At the r2SCAN+rVV10 level, the reaction O-H* + O-SiH2(NHtBu)* → (O)2SiH2* + tBuNH2 (later ligand exchange; following O-H* + SiH2(NHtBu)2 → O-SiH2(NHtBu)* + tBuNH2; the grafted Si is bonded to one O of the surface) on amorphous InGaZnO4 with 6.9 OH groups per square nanometer (periodic surface cell, 1.16 nm²) (remark: one patch of a glass that a learned potential made; the saddle covers only part of the step) shows a transition-state interatomic distance of the H–N bond made in the reaction of 1.03 Å, a transition-state interatomic distance of the Si–O bond made in the reaction of 2.26 Å, a TS bond length of the O–H bond that is cleaved of 2.17 Å, a TS bond length of the Si–N bond that is cleaved of 1.90 Å and a lower bound on ν‡ (imaginary mode, absolute value) of 54 cm-1.

At the RPBE ΔSCF on r2SCAN+rVV10 geometries level, a surface Ru atom (bonded to H and 9 Ru, and to C of the adsorbate; 0.1 Å above the adsorbate-free surface's top heavy atom) beside intact adsorbed HfCp2Cl2 on clean Ru(0001) surface (adsorbed at a surface density of 0.99 × 10¹⁴ per cm²) (remark: its lab check passed, but had no case like this; at best metastable, as a reacted form is lower) shows an EB(Ru 3d5/2) (EF = 0, calibrated to one experimental line) of 279.75 eV and a Ru 3d5/2 CLS relative to the substrate component of -0.24 eV.